Simulation summary

According to r2SCAN+rVV10, Au3ZrTe4 in P-43m has a colour parameter L* of 68, a CIE a* of -4, a b* value of 3 and a C* (CIELAB color) of 5.

According to r²SCAN, Hf₆NiSi₂ in #189 has a colour parameter L* of 77, a CIE a* of 3, a b* value of 1 and a C* (CIELAB color) of 3.

At the r²SCAN level, Sc6Cu7Zn16 in Fm-3m shows a colour parameter L* of 81, a CIE a* of -1, a b* value of 8 and a C* (CIELAB color) of 8.

At the r²SCAN level, CaMg₈Zn₄ in #139 shows a colour parameter L* of 92, a CIE a* of 0.00, a b* value of 0.00 and a C* (CIELAB color) of 0.00.

At the r²SCAN level, ZrRh₅In₄ in #123 shows a colour parameter L* of 73, a CIE a* of 0.00, a b* value of 4 and a C* (CIELAB color) of 4.

At the r²SCAN level, SrAu₂Si₂ in #129 shows a colour parameter L* of 76, a CIE a* of 4, a b* value of 3 and a C* (CIELAB color) of 5.

According to r²SCAN, La₂MgSn₉ in #123 has a colour parameter L* of 90, a CIE a* of 0.00, a b* value of 4 and a C* (CIELAB color) of 4.

According to r²SCAN, Zr₂Co₃Ni in #166 has a colour parameter L* of 82, a CIE a* of 1, a b* value of 2 and a C* (CIELAB color) of 3.

According to r2SCAN+rVV10, La4Bi4O3S8F in I-42m has a colour parameter L* of 67, a CIE a* of 0.00, a b* value of -2 and a C* (CIELAB color) of 2.

According to r²SCAN, Ti₈CuAg₃ in #123 has a colour parameter L* of 82, a CIE a* of -3, a b* value of 2 and a C* (CIELAB color) of 3.

According to r²SCAN, Sr₃Pd₄Ge₄ in #71 has a colour parameter L* of 79, a CIE a* of -3, a b* value of 10 and a C* (CIELAB color) of 11.

At the r²SCAN level, Ni₂RuZn in #123 shows a colour parameter L* of 86, a CIE a* of 0.00, a b* value of 1 and a C* (CIELAB color) of 1.